Computed values

| Formula | Space group | System | Method | Result |
|---|---|---|---|---|
| MnCa2O4 (010) | Pbam, No. 55 | 4.6 Å slab | PBEsol | calculated band gap 1.04 eV |
| NbCoTe2 | P3m1 | neutral Nb-on-Te antisite (4-fold site), 36-atom cell | DD-r2SCANH | calculated largest energy gap near the Fermi level 0.681 eV; calculated E_gap (HOMO-LUMO) 0.681 eV; total magnetic moment per cell 5 Bohr magnetons; largest local magnetic moment (spin contribution) 2.226 Bohr magnetons |